DFT results

Si2GeO6 (C222) by LDA → average volume per atom 15 Å^3/atom
Ti4CoNiCu2 (#99), +2.4% biaxial strain parallel to (110) by PBE → density of states N(E) averaged over approximately EF ± 0.2 eV 0.888 states/eV per atom, DOS spin polarization near EF -17.96 %, maximum local spin moment 1.086 μ_B, energy relative to the unstrained structure 11.15 meV/atom, average in-plane stress (σxx + σyy)/2 (tensile > 0) 5.218 GPa
GeGa2Te4 (#166), +1.6% biaxial strain parallel to (0001) by rev-vdW-DF2 (remark: doubtful) → energy relative to the unstrained structure 3.253 meV/atom
Al2TeSe, isolated sheet, ε_biax = -1% in plane by PBEsol → IP 5.4 eV
MoSeTe, isolated sheet, uniaxially strained in-plane by +2.4%, normal to a shortest lattice vector by LDA → electron affinity (EA) 4.3 eV
MoAg (Cmmm) by r²SCAN → density of states N(E) averaged over approximately EF ± 0.2 eV 0.652 states/eV per atom, mean magnitude of the group velocity on the Fermi surface 5.975 10⁵ m/s
Zn2SeTe (R3m), +1% uniaxial strain along [0001] by Stillinger-Weber (force field) → energy relative to the unstrained structure 0.760 meV/atom, σ_uniaxial (tensile > 0) 0.922 GPa
antifluorite lithium sulfide by HSE06@PBE → calculated bandgap energy 4.3 eV
PbGeO2 (#129) by rev-vdW-DF2 → average volume per atom 17 Å^3/atom
Ag5In3Sb4 (#25), -0.8% biaxial strain parallel to (001) by PBEsol → unit-cell edge length a 4.083 Å, cell length b 4.109 Å, cell parameter along the c axis 16.18 Å, theoretical density 8.389 g/cc, mean NN distance 2.937 Å, minimum first-shell distance around Ag 2.881 Å
molybdenum(VI) oxide, isolated sheet, ε_biax = +0.8% in plane by HSE06 → electron affinity (EA) 6.4 eV
In2GaSb3 (#156) by PBEsol → average volume per atom 33 Å^3/atom
Ni2Cu2In3Sn (#25) by PBE → theoretical density 8.386 g/cc, mean NN distance 2.609 Å, unit-cell edge length a 3.449 Å, cell length b 4.095 Å, cell parameter along the c axis 9.922 Å, ⟨dNN⟩ (Ni site, 9-fold coordination) 2.686 Å
Co3PtSi8 (Pmmm) by r²SCAN → density of states N(E) averaged over approximately EF ± 0.4 eV 0.258 states/eV per atom
Ge9Si (R3m) by LDA → unit-cell edge length a 3.961 Å, cell parameter along the c axis 48.44 Å, theoretical density 5.160 g/cc, mean NN distance 2.417 Å, minimum first-shell distance around Ge 2.384 Å, longest Ge–X distance (X = first-shell neighbor) 2.440 Å
LiPdAl2 (#225) by PBEsol → lowest optical-branch frequency at the BZ center (negative for an imaginary mode) 198.8 cm⁻¹
Bi4TeSe5, isolated sheet by PBE (remark: doubtful: it includes the strain energy of another functional's geometry) → E_f -0.3 eV atom⁻¹
HfSiGe2 (P-4m2) by PBEsol → lowest optical-branch frequency at the BZ center (negative for an imaginary mode) -36.97 cm⁻¹
tin (#96) by PET-OMat-S (machine-learned potential) → energy difference ΔE relative to the diamond-type (A4) structure 52.37 meV/atom
SrAuBi (#194), +1% (10-10) biaxial strain, out-of-plane dimension fixed by SevenNet-l3i5 (machine-learned potential) → energy relative to the unstrained structure 1.468 meV/atom, average in-plane stress (σxx + σyy)/2 (tensile > 0) 0.742 GPa
LaCoCuSi2 (#119) by r²SCAN → density of states N(E) averaged over approximately EF ± 0.2 eV 0.477 states/eV per atom, DOS spin polarization near EF -29.94 %, maximum local spin moment 1.377 μ_B
CaScBiTe2Se2 (#10), constrained to the CaYScTe2Se2 lattice by PBEsol → hole effective mass (harmonic mean over directions) 0.410 m0
ZrTaNb2N4 (#25) by PBE → density of states N(E) averaged over approximately EF ± 0.2 eV 0.339 states/eV per atom
MgCd2ZnO4 (#6), +1% [001] uniaxial strain by MACE-MPA-0 (machine-learned potential) → energy relative to the unstrained structure 0.394 meV/atom, σ_uniaxial (tensile > 0) 0.888 GPa
HFeSe2 (#58) by PET-OMat-S (machine-learned potential) → average volume per atom 14 Å^3/atom
CaGeSn2O6 (#123) by MS2 → average volume per atom 13 Å^3/atom
cadmium metastannate (#155), +3% (0001) biaxial strain, out-of-plane dimension fixed by MACE-MPA-0 (machine-learned potential) (remark: without LO-TO splitting) → highest Γ-point phonon frequency 557 cm⁻¹
Cs2SnI6 (Fm-3m), +2% uniaxial strain along [001], other dimensions held by PBE+D3(BJ) → calculated bandgap energy 0.0 eV
Hf2ZrC2N (#156), +1.2% biaxial strain parallel to (0001) by PBE → unit-cell edge length a 3.317 Å, cell parameter along the c axis 7.977 Å, theoretical density 10.62 g/cc, mean NN distance 2.310 Å, minimum first-shell distance around C 2.287 Å, longest C–X distance (X = first-shell neighbor) 2.354 Å
niobium ditelluride, isolated sheet, constrained to the MoTe2 lattice by PBE → electron work function 4.9 eV
wurtzite SiGe by HSE06 → calculated smallest direct gap 1.004 eV
MnHfPTe2, isolated sheet by RPBE → electron work function 4.7 eV